Relaxed structures from a DFT study of these cases, among others:
- a bilayer of GaSe-type GaInSe2 (Se-Ga-In-Se from the bottom) on SnSe2 in AbC AbbA stacking; sites lettered from the bottom, anions in capitals, strained to a common lattice
- a bilayer of GaSe-type GaInSe2 (Se-Ga-In-Se from the bottom) on SnSe2 in AbC BccB stacking; sites lettered from the bottom, anions in capitals, strained to a common lattice
- a bilayer of GaSe-type GaInSe2 (Se-Ga-In-Se from the bottom) on SnSe2 midway between AbC AbbA and AbC BccB stacking; sites lettered from the bottom, anions in capitals, strained to a common lattice
- a bilayer of GaSe-type GaInSe2 (Se-Ga-In-Se from the bottom) on SnSe2 in AbC CaaC stacking; sites lettered from the bottom, anions in capitals, strained to a common lattice
- a bilayer of GaSe-type GaInSe2 (Se-Ga-In-Se from the bottom) on SnSe2 sliding from AbC AbbA to AbC BccB stacking; sites lettered from the bottom, anions in capitals, strained to a common lattice
- a bilayer of GaSe-type GaInSe2 (Se-Ga-In-Se from the bottom) on SnSe2 with its upper layer shifted 1/6 of the cell's long diagonal from AbC CaaC stacking; sites lettered from the bottom, anions in capitals, strained to a common lattice
- a bilayer of GaSe-type GaInSe2 (Se-Ga-In-Se from the bottom) on SnSe2 with its upper layer shifted 5/12 of the cell's long diagonal from AbC CaaC stacking; sites lettered from the bottom, anions in capitals, strained to a common lattice
- a bilayer of GaSe-type GaInSe2 (Se-Ga-In-Se from the bottom) on SnSe2 with its upper layer shifted 7/12 of the cell's long diagonal from AbC CaaC stacking; sites lettered from the bottom, anions in capitals, strained to a common lattice

They can include metastable forms, forms that only their symmetry keeps from distorting, and reference structures, such as a clean host or a free molecule. Many lattices were held, and may come from another functional.

A free-standing sheet (1 Ga, 1 In, 4 Se and 1 Sn atoms), relaxed in r2SCAN+rVV10:
7
Lattice="3.329 -1.922 0 3.329 1.922 0 0 0 26" pbc="T T F"
Se 0 0 6.9
Sn 2.219 0 8.471
Se 4.439 0 10.044
Se 4.439 0 13.965
Ga 0 0 15.095
In 0 0 17.708
Se 4.439 0 19.073

A free-standing sheet (1 Ga, 1 In, 4 Se and 1 Sn atoms), relaxed in r2SCAN+rVV10 with the layers' lateral shift held:
7
Lattice="3.329 -1.922 0 3.329 1.922 0 0 0 26" pbc="T T F"
Se 0.008 0 7.068
Sn 2.224 0 8.639
Se 4.426 0 10.213
Se 5.565 0 13.818
Ga 1.121 0 14.948
In 1.096 0 17.561
Se 5.534 0 18.926

A free-standing sheet (1 Ga, 1 In, 4 Se and 1 Sn atoms), relaxed in r2SCAN+rVV10:
7
Lattice="3.329 -1.922 0 3.329 1.922 0 0 0 26" pbc="T T F"
Se 0 0 7.287
Sn 2.219 0 8.858
Se 4.439 0 10.431
Se 0 0 13.585
Ga 2.219 0 14.713
In 2.219 0 17.327
Se 0 0 18.692

A free-standing sheet (1 Ga, 1 In, 4 Se and 1 Sn atoms), relaxed in r2SCAN+rVV10 with the layers' lateral shift held:
7
Lattice="3.329 -1.922 0 3.329 1.922 0 0 0 26" pbc="T T F"
Se 6.651 0 7.249
Sn 2.216 0 8.82
Se 4.449 0 10.394
Se 0.548 0 13.631
Ga 2.771 0 14.76
In 2.779 0 17.373
Se 0.56 0 18.738

A free-standing sheet (1 Ga, 1 In, 4 Se and 1 Sn atoms), relaxed in r2SCAN+rVV10 with the layers' lateral shift held:
7
Lattice="3.329 -1.922 0 3.329 1.922 0 0 0 26" pbc="T T F"
Se 6.653 0 7.211
Sn 2.217 0 8.782
Se 4.445 0 10.355
Se 1.112 0 13.666
Ga 3.333 0 14.795
In 3.326 0 17.408
Se 1.107 0 18.773

A free-standing sheet (1 Ga, 1 In, 4 Se and 1 Sn atoms), relaxed in r2SCAN+rVV10 with the layers' lateral shift held:
7
Lattice="3.329 -1.922 0 3.329 1.922 0 0 0 26" pbc="T T F"
Se 0 0 7.233
Sn 2.22 0 8.803
Se 4.438 0 10.376
Se 1.674 0 13.644
Ga 3.892 0 14.773
In 3.875 0 17.386
Se 1.656 0 18.751

A free-standing sheet (1 Ga, 1 In, 4 Se and 1 Sn atoms), relaxed in r2SCAN+rVV10:
7
Lattice="3.329 -1.922 0 3.329 1.922 0 0 0 26" pbc="T T F"
Se 0 0 7.263
Sn 2.219 0 8.832
Se 4.439 0 10.405
Se 2.219 0 13.604
Ga 4.439 0 14.732
In 4.439 0 17.345
Se 2.219 0 18.71

A free-standing sheet (1 Ga, 1 In, 4 Se and 1 Sn atoms), relaxed in r2SCAN+rVV10 with the layers' lateral shift held:
7
Lattice="3.329 -1.922 0 3.329 1.922 0 0 0 26" pbc="T T F"
Se 6.652 0 7.066
Sn 2.216 0 8.637
Se 4.448 0 10.211
Se 3.305 0 13.82
Ga 5.529 0 14.949
In 5.57 0 17.562
Se 3.351 0 18.927

A free-standing sheet (1 Ga, 1 In, 4 Se and 1 Sn atoms), relaxed in rev-vdW-DF2:
7
Lattice="3.3523 -1.9355 0 3.3523 1.9355 0 0 0 26" pbc="T T F"
Se 0 0 6.908
Sn 2.235 0 8.503
Se 4.47 0 10.101
Se 4.47 0 13.911
Ga 0 0 15.065
In 0 0 17.695
Se 4.47 0 19.079

A free-standing sheet (1 Ga, 1 In, 4 Se and 1 Sn atoms), relaxed in rev-vdW-DF2 with the layers' lateral shift held:
7
Lattice="3.3523 -1.9355 0 3.3523 1.9355 0 0 0 26" pbc="T T F"
Se 0.012 0 7.08
Sn 2.241 0 8.675
Se 4.451 0 10.274
Se 5.61 0 13.761
Ga 1.133 0 14.914
In 1.098 0 17.545
Se 5.568 0 18.929

A free-standing sheet (1 Ga, 1 In, 4 Se and 1 Sn atoms), relaxed in rev-vdW-DF2:
7
Lattice="3.3523 -1.9355 0 3.3523 1.9355 0 0 0 26" pbc="T T F"
Se 0 0 7.32
Sn 2.235 0 8.915
Se 4.47 0 10.512
Se 0 0 13.51
Ga 2.235 0 14.663
In 2.235 0 17.294
Se 0 0 18.678

A free-standing sheet (1 Ga, 1 In, 4 Se and 1 Sn atoms), relaxed in rev-vdW-DF2 with the layers' lateral shift held:
7
Lattice="3.3523 -1.9355 0 3.3523 1.9355 0 0 0 26" pbc="T T F"
Se 6.694 0 7.279
Sn 2.23 0 8.873
Se 4.486 0 10.471
Se 0.549 0 13.56
Ga 2.789 0 14.713
In 2.801 0 17.344
Se 0.566 0 18.729

A free-standing sheet (1 Ga, 1 In, 4 Se and 1 Sn atoms), relaxed in rev-vdW-DF2 with the layers' lateral shift held:
7
Lattice="3.3523 -1.9355 0 3.3523 1.9355 0 0 0 26" pbc="T T F"
Se 6.697 0 7.223
Sn 2.232 0 8.817
Se 4.48 0 10.416
Se 1.12 0 13.608
Ga 3.357 0 14.761
In 3.348 0 17.392
Se 1.114 0 18.777

A free-standing sheet (1 Ga, 1 In, 4 Se and 1 Sn atoms), relaxed in rev-vdW-DF2 with the layers' lateral shift held:
7
Lattice="3.3523 -1.9355 0 3.3523 1.9355 0 0 0 26" pbc="T T F"
Se 6.704 0 7.242
Sn 2.235 0 8.834
Se 4.471 0 10.433
Se 1.687 0 13.589
Ga 3.921 0 14.742
In 3.901 0 17.372
Se 1.665 0 18.757

A free-standing sheet (1 Ga, 1 In, 4 Se and 1 Sn atoms), relaxed in rev-vdW-DF2:
7
Lattice="3.3523 -1.9355 0 3.3523 1.9355 0 0 0 26" pbc="T T F"
Se 0 0 7.268
Sn 2.235 0 8.86
Se 4.47 0 10.458
Se 2.235 0 13.551
Ga 4.47 0 14.703
In 4.47 0 17.334
Se 2.235 0 18.718

A free-standing sheet (1 Ga, 1 In, 4 Se and 1 Sn atoms), relaxed in rev-vdW-DF2 with the layers' lateral shift held:
7
Lattice="3.3523 -1.9355 0 3.3523 1.9355 0 0 0 26" pbc="T T F"
Se 6.697 0 7.071
Sn 2.23 0 8.665
Se 4.482 0 10.263
Se 3.327 0 13.769
Ga 5.568 0 14.922
In 5.609 0 17.552
Se 3.375 0 18.937

A free-standing sheet (1 Ga, 1 In, 4 Se and 1 Sn atoms), relaxed in optB86b-vdW:
7
Lattice="3.3443 -1.9308 0 3.3443 1.9308 0 0 0 26" pbc="T T F"
Se 0 0 6.91
Sn 2.23 0 8.505
Se 4.459 0 10.104
Se 4.459 0 13.909
Ga 0 0 15.065
In 0 0 17.69
Se 4.459 0 19.078

A free-standing sheet (1 Ga, 1 In, 4 Se and 1 Sn atoms), relaxed in optB86b-vdW with the layers' lateral shift held:
7
Lattice="3.3443 -1.9308 0 3.3443 1.9308 0 0 0 26" pbc="T T F"
Se 0.012 0 7.08
Sn 2.236 0 8.676
Se 4.441 0 10.276
Se 5.598 0 13.76
Ga 1.132 0 14.916
In 1.094 0 17.541
Se 5.553 0 18.93

A free-standing sheet (1 Ga, 1 In, 4 Se and 1 Sn atoms), relaxed in optB86b-vdW:
7
Lattice="3.3443 -1.9308 0 3.3443 1.9308 0 0 0 26" pbc="T T F"
Se 0 0 7.315
Sn 2.23 0 8.91
Se 4.459 0 10.509
Se 0 0 13.514
Ga 2.23 0 14.669
In 2.23 0 17.294
Se 0 0 18.683

A free-standing sheet (1 Ga, 1 In, 4 Se and 1 Sn atoms), relaxed in optB86b-vdW with the layers' lateral shift held:
7
Lattice="3.3443 -1.9308 0 3.3443 1.9308 0 0 0 26" pbc="T T F"
Se 6.678 0 7.273
Sn 2.225 0 8.868
Se 4.474 0 10.467
Se 0.548 0 13.564
Ga 2.782 0 14.719
In 2.794 0 17.345
Se 0.565 0 18.734

A free-standing sheet (1 Ga, 1 In, 4 Se and 1 Sn atoms), relaxed in optB86b-vdW with the layers' lateral shift held:
7
Lattice="3.3443 -1.9308 0 3.3443 1.9308 0 0 0 26" pbc="T T F"
Se 6.682 0 7.221
Sn 2.227 0 8.816
Se 4.468 0 10.415
Se 1.118 0 13.609
Ga 3.349 0 14.764
In 3.34 0 17.39
Se 1.111 0 18.778

A free-standing sheet (1 Ga, 1 In, 4 Se and 1 Sn atoms), relaxed in optB86b-vdW with the layers' lateral shift held:
7
Lattice="3.3443 -1.9308 0 3.3443 1.9308 0 0 0 26" pbc="T T F"
Se 6.688 0 7.239
Sn 2.23 0 8.833
Se 4.46 0 10.432
Se 1.684 0 13.591
Ga 3.912 0 14.745
In 3.891 0 17.371
Se 1.661 0 18.759

A free-standing sheet (1 Ga, 1 In, 4 Se and 1 Sn atoms), relaxed in optB86b-vdW:
7
Lattice="3.3443 -1.9308 0 3.3443 1.9308 0 0 0 26" pbc="T T F"
Se 0 0 7.266
Sn 2.23 0 8.859
Se 4.459 0 10.457
Se 2.23 0 13.553
Ga 4.459 0 14.707
In 4.459 0 17.332
Se 2.23 0 18.721

A free-standing sheet (1 Ga, 1 In, 4 Se and 1 Sn atoms), relaxed in optB86b-vdW with the layers' lateral shift held:
7
Lattice="3.3443 -1.9308 0 3.3443 1.9308 0 0 0 26" pbc="T T F"
Se 6.681 0 7.07
Sn 2.225 0 8.665
Se 4.471 0 10.264
Se 3.318 0 13.768
Ga 5.554 0 14.924
In 5.597 0 17.549
Se 3.367 0 18.937

A free-standing sheet (1 Ga, 1 In, 4 Se and 1 Sn atoms), relaxed in LDA:
7
Lattice="3.2883 -1.8985 0 3.2883 1.8985 0 0 0 26" pbc="T T F"
Se 0 0 7.01
Sn 2.192 0 8.584
Se 4.384 0 10.163
Se 4.384 0 13.911
Ga 0 0 15.045
In 0 0 17.62
Se 4.384 0 18.987

A free-standing sheet (1 Ga, 1 In, 4 Se and 1 Sn atoms), relaxed in LDA with the layers' lateral shift held:
7
Lattice="3.2883 -1.8985 0 3.2883 1.8985 0 0 0 26" pbc="T T F"
Se 0.01 0 7.189
Sn 2.197 0 8.763
Se 4.37 0 10.343
Se 5.498 0 13.755
Ga 1.109 0 14.89
In 1.081 0 17.465
Se 5.465 0 18.832

A free-standing sheet (1 Ga, 1 In, 4 Se and 1 Sn atoms), relaxed in LDA:
7
Lattice="3.2883 -1.8985 0 3.2883 1.8985 0 0 0 26" pbc="T T F"
Se 0 0 7.473
Sn 2.192 0 9.046
Se 4.384 0 10.627
Se 0 0 13.472
Ga 2.192 0 14.608
In 2.192 0 17.185
Se 0 0 18.552

A free-standing sheet (1 Ga, 1 In, 4 Se and 1 Sn atoms), relaxed in LDA with the layers' lateral shift held:
7
Lattice="3.2883 -1.8985 0 3.2883 1.8985 0 0 0 26" pbc="T T F"
Se 6.565 0 7.424
Sn 2.187 0 8.998
Se 4.401 0 10.579
Se 0.539 0 13.527
Ga 2.736 0 14.662
In 2.747 0 17.24
Se 0.555 0 18.607

A free-standing sheet (1 Ga, 1 In, 4 Se and 1 Sn atoms), relaxed in LDA with the layers' lateral shift held:
7
Lattice="3.2883 -1.8985 0 3.2883 1.8985 0 0 0 26" pbc="T T F"
Se 6.568 0 7.368
Sn 2.189 0 8.941
Se 4.396 0 10.522
Se 1.101 0 13.576
Ga 3.295 0 14.711
In 3.282 0 17.288
Se 1.09 0 18.654

A free-standing sheet (1 Ga, 1 In, 4 Se and 1 Sn atoms), relaxed in LDA with the layers' lateral shift held:
7
Lattice="3.2883 -1.8985 0 3.2883 1.8985 0 0 0 26" pbc="T T F"
Se 6.575 0 7.386
Sn 2.192 0 8.958
Se 4.386 0 10.538
Se 1.658 0 13.558
Ga 3.849 0 14.692
In 3.823 0 17.269
Se 1.631 0 18.635

A free-standing sheet (1 Ga, 1 In, 4 Se and 1 Sn atoms), relaxed in LDA:
7
Lattice="3.2883 -1.8985 0 3.2883 1.8985 0 0 0 26" pbc="T T F"
Se 0 0 7.416
Sn 2.192 0 8.987
Se 4.384 0 10.568
Se 2.192 0 13.518
Ga 4.384 0 14.651
In 4.384 0 17.228
Se 2.192 0 18.595

A free-standing sheet (1 Ga, 1 In, 4 Se and 1 Sn atoms), relaxed in LDA with the layers' lateral shift held:
7
Lattice="3.2883 -1.8985 0 3.2883 1.8985 0 0 0 26" pbc="T T F"
Se 6.571 0 7.181
Sn 2.188 0 8.754
Se 4.394 0 10.334
Se 3.268 0 13.762
Ga 5.464 0 14.896
In 5.498 0 17.472
Se 3.306 0 18.838

A free-standing sheet (1 Ga, 1 In, 4 Se and 1 Sn atoms), relaxed in r2SCAN+rVV10 with the layers' lateral shift held:
7
Lattice="3.329 -1.922 0 3.329 1.922 0 0 0 26" pbc="T T F"
Se 3.326 1.913 7.151
Sn 2.218 -0.005 8.722
Se 4.443 0.013 10.295
Se 1.113 0.459 13.725
Ga 3.334 0.465 14.854
In 3.324 0.499 17.467
Se 1.105 0.499 18.832
